We ran r²SCAN+rVV10 on ZnC4N2H4I2 (P21/m) and found that its energy above the ground-state hull is 201 meV per atom, its cohesive energy is 4.34 eV/atom, its ρ$_{calc}$ is 3.11 g/cm3 and its formation energy with SOC is -0.159 eV/atom.
When hexagonal NpF$_{3}$ (neptunium trifluoride) (No. 194) is calculated with r²SCAN+U, the ΔE$_{f}$ is -4.17 eV/atom.
When monoclinic Zr$_{2}$W$_{2}$C$_{3}$ (No. 12) is calculated with DFT-r2SCAN, the C$_{46}$ is -18.5 GPa.
When HoCo4B (P6/mmm) is calculated with DFT-r2SCAN, the net moment of the non-4f electrons is 4.48 μB per formula unit, the magnetisation excluding the 4f contribution is 0.72 T and the percentage spin polarisation at E$_{F}$ without 4f moments is -29.
When hexagonal YZrIr (No. 189) is calculated with DFT-r2SCAN, the average interband contribution to Im(ε) in the 800–2500 nm range is 27.
In experiments on Cs3SnPSe7 (P-1), the density is 4.297 g/cm³ (triclinic, single crystal, X-ray density). We ran r²SCAN+rVV10 on Cs3SnPSe7 (P-1) and found that its G-modulus is 7.3 GPa, its elastic modulus (E) is 18.7 GPa, its Poisson's ratio is 0.28, its ρ$_{calc}$ is 4.36 g/cm3, its inverse volume compressibility is 13.9 GPa and its universal elastic anisotropy index is 1.4.
We ran DFT-r2SCAN on trigonal LiAcPt$_{2}$Si$_{2}$ (No. 164) and found that its DOS at E$_{F}$ is 0.35 per eV per atom.
Measurements on ZnSiO3 (ilmenite) find a bulk modulus of 216 GPa (K' assumed 4, static compression XRD). We ran DFT-r2SCAN on orthorhombic ZnSiO$_{3}$ (zinc metasilicate) (No. 72) and found that its inverse volume compressibility is 32.1 GPa.